Crystal  Space group  System  Method  Remark  Formation energy from the elements [eV/atom]  measured
ZrPtGe2  Pmn2_1, No. 31  -  optB88-vdW  doubtful: it includes the strain energy of another functional's geometry  -0.56  -
La2C2IBr  Cm, No. 8  2D sheet, 1 layer  PBE+D4  doubtful: it includes the strain energy of another functional's geometry  -1.16  -
CdHgSSe  R3m, No. 160  -  PET-OMat-S (machine-learned potential)  -  -0.38  -
HfVO4  P-42_1m, No. 113  -  PBEsol  -  -2.96  -
Na6ZnGe2  C2/m  -  r²SCAN+D3(BJ)  doubtful: it includes the strain energy of another functional's geometry  -0.17  -
GeSb2Se4  R3m  -  r²SCAN+rVV10  doubtful: it includes the strain energy of another functional's geometry  -0.23  -
NbW3Se8  Pmm2, No. 25  -  r²SCAN+rVV10  -  -0.70  -
ordered ScAl0.5Ga1.5  R-3m, No. 166  -  r2SCAN  -  -0.58  -
FePt2Ni  Pmmm, No. 47  -  optB88-vdW  doubtful: it includes the strain energy of another functional's geometry  -0.17  -
Ga5NP3As  Imm2  -  r2SCAN  -  -0.39  -
zinc-blende CuCl  F-43m, No. 216  -  r²SCAN+D3(BJ)  doubtful: it includes the strain energy of another functional's geometry  -0.54  formation enthalpy -32.5 kcal/mol (298 K)
BaCuNiAs2  I-4m2, No. 119  -  SevenNet-l3i5 (machine-learned potential)  -  -0.59  -